Calculated properties

[HSE06+D3] S2SeTi2 (space group C2/c): cell volume per atom = 18.4 Å³ per atom
[r2SCAN+U+rVV10] BiO5SiTi (space group P21/c): magnetic moment = 0.00 μ_B/atom
[r2SCAN+rVV10] AcS3Sb (space group P212121): ΔH_f = -1.46 eV per atom
[r2SCAN+rVV10] HfSe3Ti (space group P-31c): theoretical density = 7.15 g/cm³, energy of cohesion = 5.38 eV per atom, DOS at the Fermi level = 0.285 per eV per atom
[r2SCAN+rVV10] InSnSiSb (space group P1): cell volume per atom = 30.9 Å³ per atom
[r2SCAN meta-GGA] ZnRh2O5 (space group P-1): theoretical density = 6.33 g/cm³, E_hull (compound itself excluded from the hull) = 118 meV/atom, energy of cohesion = 4.33 eV per atom
[r2SCAN meta-GGA] SrAgAl (space group C2/m): magnetic moment = 0.00 μ_B/atom
[r2SCAN+U] TiVO4 (space group Amm2) (remark: the magnetic order is undecided): magnetic moment = 0.17 μ_B/atom
[r2SCAN meta-GGA] Nb2FeCo (space group P2) (remark: the magnetic order is undecided): magnetic moment = 1.17 μ_B/atom
[r2SCAN meta-GGA] S6Sb2Si (space group C2/c): cell volume per atom = 26.9 Å³ per atom
[r2SCAN meta-GGA] Fe3Ta (space group R-3m): maximum local moment m_max = 2.84 μ_B, net magnetization = 1.29 T, magnitude of the spin polarisation P at the Fermi energy = 25 %, FM stabilisation energy against the most favourable competing order = 55 meV per magnetic atom
[r2SCAN+U] CsFeO2 (space group P212121): elastic shear modulus = 25 GPa, modulus of elasticity in tension = 64 GPa
[r2SCAN+rVV10] Au2WSiTe5 (space group P-1): theoretical density = 8.38 g/cm³, DOS at the Fermi level = 0.21 per eV per atom
[r2SCANh] Mg4O7V3 (space group R-3): computed minimum direct band gap = 3.05 eV, theoretical density = 4.52 g/cm³, E_hull (compound itself excluded from the hull) = -16 meV/atom
[r2SCAN meta-GGA] CoCr2Ga (space group Pmma): cell volume per atom = 12.3 Å³ per atom
[HSE06 hybrid DFT] CaI2 (calcium iodide) (space group Pbcn): computed minimum direct band gap = 4.81 eV